DFT results

* IrPd3Al4 in P4/mmm: r²SCAN EFG V_zz (Ir) 1.74 ×10²¹ V/m², EFG asymmetry parameter η at the Ir site 0.00, Ir NQCC (absolute value) 34.4 MHz, highest Ir NQR frequency 17.2 MHz
* Mg3Pt2Ga3 in Cmcm: r²SCAN EFG V_zz (Pt) -14.2 ×10²¹ V/m², EFG asymmetry parameter η at the Pt site 0.37
* CoRhIr in Imm2: r²SCAN EFG V_zz (Ir) -4.34 ×10²¹ V/m², EFG asymmetry parameter η at the Ir site 0.81, Ir NQCC (absolute value) 85.6 MHz, highest Ir NQR frequency 47.2 MHz
* CaIrZnIn in C2/m: r²SCAN EFG V_zz (Ir) -5.36 ×10²¹ V/m², EFG asymmetry parameter η at the Ir site 0.36
* MgNi2Ir in Cmmm: r²SCAN EFG V_zz (Ir) 1.32 ×10²¹ V/m², EFG asymmetry parameter η at the Ir site 0.71, Ir NQCC (absolute value) 26.0 MHz, highest Ir NQR frequency 14.1 MHz
* Nb12IrGa3 in Pmmm: r²SCAN EFG V_zz (Ir) 0.93 ×10²¹ V/m², EFG asymmetry parameter η at the Ir site 0.83, Ir NQCC (absolute value) 18.4 MHz, highest Ir NQR frequency 10.2 MHz
* BaLaAuTe2Se in Cmcm: r2SCAN+rVV10 EFG V_zz (Au) -8.68 ×10²¹ V/m², EFG asymmetry parameter η at the Au site 0.41, Au NQCC (absolute value) 115 MHz, highest Au NQR frequency 59.0 MHz
* Ba2CuIrO6 in I4/mmm: r2SCAN+U EFG V_zz (Ir) -15.8 ×10²¹ V/m², EFG asymmetry parameter η at the Ir site 0.01, Ir NQCC (absolute value) 312 MHz, highest Ir NQR frequency 156 MHz
* MgAuZn2 in I-4m2: r²SCAN EFG V_zz (Au) -4.73 ×10²¹ V/m², EFG asymmetry parameter η at the Au site 0.00
* Ca2YAgAu2In3 in Amm2: r²SCAN EFG V_zz (Au) 32.8 ×10²¹ V/m², EFG asymmetry parameter η at the Au site 0.15, Au NQCC (absolute value) 434 MHz, highest Au NQR frequency 218 MHz
* Y4Ir2Cu in R-3m: r²SCAN EFG V_zz (Ir) 0.46 ×10²¹ V/m², EFG asymmetry parameter η at the Ir site 0.00, Ir NQCC (absolute value) 9.08 MHz, highest Ir NQR frequency 4.54 MHz
* Y2ZrPt2 in P4/mbm: r²SCAN EFG V_zz (Pt) 30.3 ×10²¹ V/m², EFG asymmetry parameter η at the Pt site 0.57
* PdPtAuB in R3m: r²SCAN EFG V_zz (Au) -14.4 ×10²¹ V/m², EFG asymmetry parameter η at the Au site 0.00, Au NQCC (absolute value) 190 MHz, highest Au NQR frequency 95.0 MHz
* Y4AuAl3 in P4/mmm: r²SCAN EFG V_zz (Au) -3.56 ×10²¹ V/m², EFG asymmetry parameter η at the Au site 0.00, Au NQCC (absolute value) 47.1 MHz, highest Au NQR frequency 23.5 MHz
* KOsTeO6 in P312: r²SCAN EFG V_zz (Os) 8.85 ×10²¹ V/m², EFG asymmetry parameter η at the Os site 0.13
* V2Ni5Ir2 in P-1: r²SCAN EFG V_zz (Ir) -7.78 ×10²¹ V/m², EFG asymmetry parameter η at the Ir site 0.99